First-principles data

Compound & Symmetry & System & Functional & Remark & Migration energy E$_m$ along [100] excluding zero-point energy [eV] & ZPE-corrected migration barrier in the [100] direction (ZPE from r2SCAN) [eV] \\
\hline
RhSi & Pnma & B migration by the interstitial mechanism & r2SCAN+rVV10 on rescaled r2SCAN geometries & not checked against measurements & 0.94 & 0.94 \\
NiSi & Pnma & B migration by the interstitial mechanism & r2SCAN+rVV10 on rescaled r2SCAN geometries & not checked against measurements; a lower path may have been missed & 0.98 & 0.98 \\